Relaxed structures from a DFT study of interstitial Na at the C core of the 90° Shockley partial in SiC (F-43m)

They can include metastable forms and reference structures, such as a clean host or a free molecule. Learned potentials proposed many of the starting structures, and made any amorphous part.

The defect in the dipole's cell (C288NaSi288, charge +3), relaxed in r2SCAN:
577
Lattice="15.0888 -15.1411 0.0158 16.9147 15.1411 -0.0209 0 0 12.3218" pbc="T T T"
C 8.442 -7.879 0.013
C 15.641 -5.363 0.004
C 20.926 -5.382 0.006
Si 22.699 -4.79 0.022
Si 6.603 -4.705 0.01
C 22.748 -2.903 0.024
C 27.852 -2.917 0.01
C 6.531 -2.807 0.006
C 12.184 -2.823 0.001
Si 2.888 -2.203 0.008
Si 14.024 -2.202 0.002
C 2.646 -0.311 0.021
C 14.272 -0.315 0.003
Si 6.049 0.375 0.027
C 16.266 2.211 -0.005
Si 23.513 2.782 0.027
Si 12.824 2.905 -0.002
C 18.149 4.733 -0.002
C 23.541 4.696 0.014
C 12.863 4.765 0.005
Si 25.347 5.342 -0.011
Si 14.63 5.38 0.002
Si 19.945 5.355 -0.001
C 9.342 7.245 -0.001
C 14.637 7.256 0.006
C 19.967 7.253 0
Si 11.107 7.856 0.021
Si 16.404 7.886 -0.001
Si 21.754 7.885 0.003
C 16.37 9.773 -0.005
C 21.734 9.789 -0.005
Si 12.833 10.354 0.007
Si 18.134 10.405 -0.008
C 18.044 12.298 -0.016
Si 14.48 12.904 -0.015
Si 10.932 0.508 0.108
C 11.084 9.719 0.051
Si 24.521 -2.333 0.172
C 25.036 -0.496 0.603
Si 8.783 0.518 1.2
C 26.628 -0.495 1.328
C 13.073 -12.935 1.543
Si 14.832 -12.29 1.547
C 14.747 -10.404 1.547
C 20.035 -10.365 1.532
Si 11.15 -9.788 1.548
Si 16.512 -9.767 1.546
C 11.134 -7.88 1.546
C 16.493 -7.884 1.544
C 21.779 -7.88 1.54
Si 12.935 -7.251 1.546
Si 18.261 -7.251 1.543
C 12.964 -5.351 1.547
C 18.286 -5.372 1.542
C 7.55 -5.303 1.547
Si 20.058 -4.762 1.545
Si 9.366 -4.672 1.511
Si 14.77 -4.731 1.545
C 20.126 -2.88 1.537
C 14.869 -2.837 1.546
C 9.404 -2.736 1.458
Si 21.892 -2.306 1.548
Si 11.321 -2.165 1.527
Si 16.685 -2.208 1.538
C 22.056 -0.415 1.465
C 16.915 -0.32 1.523
Si 18.736 0.311 1.494
Si 30.219 0.316 1.497
C 3.268 2.23 1.533
C 13.637 2.223 1.539
C 18.945 2.197 1.523
C 8.447 2.32 1.473
Si 20.774 2.805 1.522
Si 26.33 2.8 1.492
Si 4.984 2.913 1.514
Si 15.421 2.855 1.538
Si 10.202 2.955 1.531
C 15.492 4.738 1.541
C 20.841 4.708 1.538
C 26.253 4.692 1.53
C 10.219 4.797 1.54
Si 6.699 5.409 1.511
Si 11.991 5.387 1.545
Si 17.273 5.369 1.538
C 17.291 7.258 1.54
C 22.666 7.252 1.546
Si 13.751 7.875 1.548
Si 19.072 7.888 1.538
C 19.045 9.785 1.535
Si 15.472 10.389 1.536
Si 20.824 10.424 1.534
C 15.387 12.276 1.523
Si 17.127 12.925 1.522
C 16.924 14.819 1.512
Si 23.549 -7.289 1.551
Si 7.543 -7.236 1.556
C 23.544 -5.443 1.56
Si 25.293 -4.835 1.629
C 3.833 -2.817 1.554
Si 26.971 -2.334 1.556
Si 5.614 -2.159 1.566
C 5.343 -0.265 1.608
C 11.711 -0.296 1.584
Si 3.48 0.349 1.56
Si 13.486 0.341 1.552
C 24.304 2.136 1.603
Si 22.646 5.333 1.558
C 11.99 7.247 1.558
C 13.719 9.752 1.55
C 25.263 -2.988 1.723
Si 23.73 0.204 1.721
C 9.087 -0.28 2.929
Si 8.59 -2.122 3.033
C 29.386 -0.36 3.027
Si 27.623 0.217 3.008
Si 21.295 0.263 3.031
Na 25.479 0.907 2.956
Si 7.582 2.961 3.022
C 7.582 4.805 3.047
C 15.727 -12.926 3.089
Si 17.471 -12.279 3.091
C 12.065 -10.411 3.086
C 17.401 -10.4 3.086
Si 13.847 -9.773 3.086
Si 19.152 -9.755 3.081
C 8.442 -7.888 3.094
C 13.828 -7.882 3.085
C 19.134 -7.888 3.083
Si 15.611 -7.253 3.085
Si 20.896 -7.272 3.081
Si 10.238 -7.234 3.084
C 15.642 -5.365 3.084
C 20.901 -5.417 3.085
C 10.255 -5.305 3.073
Si 22.666 -4.848 3.092
Si 6.653 -4.651 3.092
Si 12.079 -4.709 3.086
Si 17.427 -4.737 3.083
C 22.664 -3.02 3.088
C 27.863 -2.894 3.106
C 12.155 -2.805 3.093
C 17.522 -2.85 3.08
C 6.651 -2.676 3.091
Si 2.878 -2.204 3.088
Si 14.015 -2.197 3.088
Si 19.309 -2.23 3.078
C 2.646 -0.31 3.088
C 14.271 -0.31 3.103
C 19.514 -0.34 3.056
Si 0.841 0.326 3.073
Si 16.09 0.326 3.079
Si 10.865 0.361 3.101
C 11.012 2.242 3.064
C 16.273 2.211 3.075
C 21.631 2.15 3.09
C 27.301 2.17 3.052
C 5.831 2.346 3.066
Si 18.077 2.842 3.07
Si 29.072 2.84 3.059
Si 12.79 2.864 3.077
C 12.845 4.739 3.083
C 18.155 4.734 3.076
C 23.541 4.686 3.124
Si 25.351 5.329 3.086
Si 9.346 5.408 3.075
Si 14.62 5.367 3.081
Si 19.952 5.357 3.079
C 14.631 7.246 3.085
C 9.341 7.257 3.083
C 19.977 7.262 3.078
Si 11.111 7.853 3.103
Si 16.399 7.881 3.08
Si 21.77 7.901 3.083
C 11.095 9.706 3.132
C 16.366 9.769 3.078
C 21.765 9.826 3.075
Si 12.834 10.359 3.096
Si 18.13 10.402 3.074
C 18.038 12.295 3.066
Si 14.499 12.887 3.063
Si 5.996 0.507 3.186
Si 23.479 2.776 3.167
Si 24.342 -2.344 3.273
C 23.796 -0.511 3.759
Si 8.131 0.524 4.283
C 22.276 -0.51 4.408
C 13.058 -12.939 4.626
Si 14.825 -12.293 4.629
C 14.743 -10.407 4.628
C 20.035 -10.363 4.63
Si 11.16 -9.775 4.629
Si 16.509 -9.769 4.627
C 11.142 -7.872 4.623
C 16.491 -7.886 4.626
C 21.781 -7.877 4.623
Si 18.259 -7.254 4.623
Si 23.549 -7.279 4.639
Si 7.543 -7.238 4.636
Si 12.938 -7.247 4.624
C 12.968 -5.351 4.622
C 18.284 -5.377 4.624
C 23.546 -5.425 4.645
C 7.55 -5.306 4.632
Si 20.056 -4.77 4.624
Si 9.364 -4.675 4.626
Si 14.772 -4.731 4.623
C 20.123 -2.897 4.621
C 3.819 -2.83 4.623
C 14.873 -2.84 4.623
C 9.4 -2.738 4.626
Si 21.891 -2.337 4.614
Si 26.969 -2.278 4.64
Si 5.59 -2.163 4.627
Si 16.686 -2.207 4.621
C 26.749 -0.375 4.558
C 16.913 -0.32 4.619
Si 3.433 0.347 4.639
Si 13.438 0.346 4.643
Si 18.718 0.315 4.604
Si 30.205 0.312 4.599
C 3.264 2.231 4.62
C 13.628 2.223 4.62
C 18.934 2.203 4.615
C 8.439 2.323 4.559
Si 20.758 2.82 4.621
Si 4.984 2.917 4.622
Si 10.197 2.917 4.597
Si 15.42 2.852 4.616
C 15.49 4.736 4.62
C 20.835 4.718 4.623
C 26.286 4.716 4.619
C 10.216 4.773 4.61
Si 22.641 5.343 4.648
Si 6.701 5.409 4.597
Si 11.986 5.378 4.625
Si 17.273 5.366 4.617
C 11.989 7.24 4.639
C 17.29 7.255 4.619
C 22.663 7.258 4.628
Si 13.751 7.869 4.627
Si 19.071 7.884 4.618
C 13.722 9.744 4.629
C 19.042 9.78 4.613
Si 15.472 10.389 4.62
Si 20.82 10.416 4.613
C 15.387 12.279 4.611
Si 17.128 12.925 4.606
C 16.923 14.822 4.592
Si 25.303 -4.824 4.686
C 25.279 -2.966 4.744
Si 11.291 -2.165 4.65
C 5.208 -0.288 4.675
C 11.568 -0.274 4.689
C 24.566 2.132 4.75
Si 26.369 2.828 4.666
Si 24.939 0.209 5.094
C 7.83 -0.289 5.999
Si 8.325 -2.157 6.106
C 19.615 -0.339 6.101
C 29.38 -0.342 6.132
Si 21.49 0.258 6.05
Si 27.584 0.26 6.098
C 21.682 2.156 6.132
C 5.877 2.258 6.147
Si 7.586 2.947 6.109
C 7.581 4.793 6.132
Si 9.346 5.395 6.149
C 18.044 12.298 6.149
Si 14.482 12.901 6.149
C 15.723 -12.926 6.171
Si 17.467 -12.277 6.173
C 12.061 -10.415 6.17
C 17.401 -10.396 6.168
Si 13.843 -9.775 6.17
Si 19.151 -9.738 6.163
C 8.443 -7.884 6.176
C 13.825 -7.882 6.167
C 19.14 -7.869 6.164
Si 15.609 -7.253 6.166
Si 20.907 -7.252 6.163
Si 10.242 -7.245 6.165
C 15.642 -5.363 6.165
C 20.926 -5.381 6.167
C 10.27 -5.33 6.153
Si 22.699 -4.79 6.185
Si 6.603 -4.706 6.171
Si 12.088 -4.72 6.163
Si 17.429 -4.735 6.164
C 22.749 -2.903 6.187
C 27.854 -2.918 6.174
C 6.531 -2.807 6.167
C 12.184 -2.824 6.163
C 17.528 -2.845 6.161
Si 2.888 -2.203 6.172
Si 14.024 -2.202 6.164
Si 19.326 -2.224 6.153
C 2.646 -0.311 6.187
C 14.272 -0.315 6.165
Si 0.832 0.326 6.167
Si 16.079 0.326 6.153
Si 6.048 0.375 6.187
C 16.267 2.212 6.157
C 27.284 2.156 6.176
C 11.059 2.343 6.153
Si 18.071 2.845 6.154
Si 23.536 2.761 6.225
Si 29.061 2.832 6.16
Si 12.823 2.905 6.158
C 18.149 4.734 6.159
C 23.548 4.682 6.184
C 12.862 4.765 6.165
Si 25.351 5.332 6.166
Si 14.629 5.381 6.162
Si 19.946 5.355 6.163
C 9.342 7.245 6.159
C 14.637 7.256 6.167
C 19.966 7.252 6.161
Si 11.107 7.855 6.181
Si 16.403 7.886 6.161
Si 21.755 7.884 6.166
C 11.085 9.718 6.21
C 16.37 9.773 6.16
C 21.734 9.788 6.156
Si 12.833 10.353 6.169
Si 18.134 10.405 6.155
Si 24.52 -2.35 6.347
Si 10.931 0.508 6.268
C 25.065 -0.524 6.83
Si 8.783 0.519 7.36
C 26.603 -0.501 7.493
C 9.404 -2.736 7.619
C 22.163 -0.384 7.648
C 8.447 2.32 7.633
C 13.066 -12.937 7.71
Si 14.825 -12.292 7.712
C 14.744 -10.405 7.709
C 20.035 -10.366 7.693
Si 11.135 -9.805 7.712
Si 16.51 -9.767 7.708
C 11.131 -7.888 7.707
C 16.493 -7.883 7.706
C 21.778 -7.881 7.701
Si 12.931 -7.255 7.708
Si 23.548 -7.291 7.712
Si 7.543 -7.237 7.718
Si 18.262 -7.249 7.705
C 12.964 -5.353 7.708
C 18.29 -5.369 7.704
C 23.544 -5.445 7.721
C 7.55 -5.302 7.707
Si 20.065 -4.754 7.707
Si 9.365 -4.673 7.672
Si 14.77 -4.732 7.706
C 20.143 -2.87 7.7
C 3.833 -2.816 7.716
C 14.87 -2.837 7.707
Si 21.917 -2.276 7.716
Si 26.974 -2.339 7.725
Si 5.614 -2.159 7.728
Si 11.32 -2.166 7.688
Si 16.688 -2.207 7.699
C 11.709 -0.296 7.745
C 16.919 -0.319 7.684
Si 3.48 0.349 7.723
Si 13.484 0.342 7.712
Si 18.746 0.312 7.656
Si 30.189 0.312 7.679
C 3.269 2.23 7.695
C 13.635 2.224 7.699
C 18.951 2.199 7.685
Si 26.272 2.729 7.716
Si 20.786 2.806 7.689
Si 4.985 2.913 7.675
Si 15.42 2.856 7.698
Si 10.202 2.955 7.691
C 15.491 4.739 7.701
C 20.843 4.709 7.699
C 26.245 4.665 7.697
C 10.219 4.796 7.7
Si 22.649 5.329 7.724
Si 6.699 5.409 7.672
Si 11.991 5.386 7.706
Si 17.272 5.37 7.699
C 11.99 7.245 7.718
C 17.291 7.259 7.701
C 22.666 7.251 7.707
Si 13.751 7.874 7.709
Si 19.071 7.889 7.699
C 13.719 9.75 7.712
C 19.045 9.786 7.697
Si 15.469 10.393 7.7
Si 20.823 10.424 7.695
C 15.381 12.28 7.689
Si 17.121 12.927 7.687
C 16.909 14.82 7.68
Si 25.296 -4.845 7.792
C 5.344 -0.266 7.769
C 24.38 2.104 7.813
C 25.27 -3.003 7.888
Si 23.901 0.233 8.056
C 9.085 -0.28 9.091
Si 27.412 0.264 9.132
C 15.727 -12.926 9.25
C 12.055 -10.423 9.248
C 17.4 -10.4 9.247
Si 13.839 -9.781 9.247
Si 19.151 -9.755 9.242
C 13.825 -7.887 9.246
C 19.134 -7.887 9.244
Si 15.609 -7.255 9.245
Si 20.896 -7.271 9.242
Si 10.237 -7.236 9.244
C 15.643 -5.366 9.244
C 20.903 -5.416 9.246
C 10.255 -5.305 9.233
Si 12.078 -4.709 9.246
Si 17.429 -4.736 9.243
C 17.526 -2.848 9.24
Si 2.876 -2.204 9.249
Si 14.014 -2.197 9.248
Si 19.316 -2.226 9.236
Si 8.59 -2.123 9.194
C 2.643 -0.309 9.249
C 19.53 -0.336 9.213
C 29.29 -0.337 9.177
Si 0.833 0.326 9.234
Si 16.088 0.327 9.237
Si 21.323 0.268 9.174
C 11.012 2.242 9.225
C 16.272 2.212 9.234
C 27.25 2.162 9.222
C 5.832 2.345 9.227
Si 18.076 2.844 9.228
Si 29.041 2.821 9.22
Si 12.79 2.864 9.237
Si 7.582 2.96 9.183
C 12.845 4.739 9.244
C 18.154 4.736 9.235
C 7.582 4.804 9.208
Si 25.35 5.329 9.242
Si 9.345 5.407 9.236
Si 14.619 5.367 9.242
Si 19.951 5.359 9.238
C 14.63 7.246 9.246
C 9.34 7.254 9.244
C 19.976 7.264 9.238
Si 16.398 7.882 9.241
Si 21.769 7.903 9.241
C 16.365 9.77 9.239
C 21.765 9.828 9.234
Si 18.129 10.403 9.235
C 18.036 12.295 9.227
Si 14.474 12.914 9.221
Si 17.47 -12.279 9.251
C 8.442 -7.885 9.254
Si 22.669 -4.847 9.254
Si 6.653 -4.651 9.252
C 22.673 -3.021 9.251
C 27.856 -2.904 9.27
C 12.154 -2.805 9.254
C 6.651 -2.676 9.251
C 14.269 -0.31 9.262
Si 10.864 0.362 9.262
Si 5.995 0.507 9.345
C 21.65 2.155 9.251
Si 23.526 2.762 9.337
C 23.543 4.683 9.283
Si 11.111 7.848 9.265
C 11.096 9.698 9.295
Si 12.833 10.356 9.259
Si 24.353 -2.352 9.435
C 23.829 -0.513 9.902
Si 8.133 0.524 10.447
C 22.284 -0.506 10.564
C 26.736 -0.378 10.714
Si 30.165 0.31 10.733
C 8.439 2.323 10.72
C 16.903 14.823 10.745
C 13.052 -12.939 10.78
Si 14.82 -12.296 10.786
C 14.741 -10.409 10.788
C 20.036 -10.363 10.79
Si 11.154 -9.779 10.787
Si 16.508 -9.77 10.787
C 11.141 -7.873 10.783
C 16.49 -7.887 10.786
C 21.78 -7.878 10.783
Si 18.259 -7.254 10.783
Si 23.549 -7.28 10.8
Si 7.542 -7.235 10.793
Si 12.936 -7.249 10.784
C 12.968 -5.351 10.782
C 18.285 -5.376 10.784
C 23.546 -5.428 10.806
C 7.55 -5.304 10.792
Si 20.057 -4.769 10.784
Si 25.303 -4.827 10.847
Si 9.364 -4.674 10.786
Si 14.772 -4.732 10.783
C 20.127 -2.895 10.781
C 3.82 -2.83 10.783
C 14.872 -2.84 10.782
C 9.4 -2.738 10.787
Si 21.897 -2.334 10.771
Si 26.964 -2.274 10.797
Si 5.59 -2.164 10.787
Si 11.291 -2.164 10.811
Si 16.685 -2.207 10.778
C 5.211 -0.288 10.835
C 16.909 -0.319 10.774
Si 3.434 0.347 10.797
Si 13.437 0.346 10.803
Si 18.712 0.317 10.751
C 3.265 2.231 10.779
C 13.628 2.223 10.78
C 18.931 2.205 10.77
Si 20.757 2.822 10.769
Si 26.341 2.814 10.782
Si 4.984 2.917 10.783
Si 10.197 2.917 10.759
Si 15.419 2.852 10.776
C 15.49 4.736 10.781
C 20.833 4.721 10.781
C 26.281 4.714 10.777
C 10.216 4.772 10.772
Si 22.639 5.348 10.798
Si 6.701 5.408 10.758
Si 11.986 5.377 10.787
Si 17.273 5.366 10.777
C 11.989 7.238 10.801
C 17.291 7.256 10.78
C 22.662 7.262 10.785
Si 13.751 7.868 10.789
Si 19.071 7.885 10.779
C 13.722 9.742 10.791
C 19.043 9.78 10.774
Si 15.468 10.394 10.778
Si 20.82 10.416 10.773
C 15.379 12.286 10.767
Si 17.12 12.928 10.764
C 25.28 -2.972 10.905
C 11.568 -0.274 10.85
C 24.556 2.148 10.891
Si 24.987 0.266 11.106
C 7.83 -0.29 12.161
Si 21.449 0.259 12.176
Si 27.576 0.266 12.242
C 15.723 -12.926 12.327
Si 17.467 -12.278 12.331
C 12.063 -10.412 12.33
C 17.401 -10.396 12.328
Si 13.845 -9.774 12.329
Si 19.151 -9.738 12.323
C 13.826 -7.881 12.327
C 19.14 -7.869 12.324
Si 15.609 -7.253 12.326
Si 20.907 -7.253 12.324
Si 10.242 -7.242 12.323
C 10.27 -5.329 12.313
Si 12.088 -4.72 12.323
Si 17.427 -4.736 12.323
C 17.523 -2.846 12.319
Si 8.326 -2.157 12.267
Si 19.318 -2.227 12.308
C 19.591 -0.34 12.251
C 29.374 -0.338 12.294
Si 0.83 0.326 12.316
Si 16.078 0.325 12.311
C 21.665 2.155 12.284
C 27.288 2.167 12.305
C 5.877 2.258 12.308
C 11.059 2.343 12.315
Si 18.069 2.844 12.311
Si 29.066 2.836 12.307
Si 7.586 2.947 12.271
C 7.581 4.793 12.293
Si 9.346 5.395 12.311
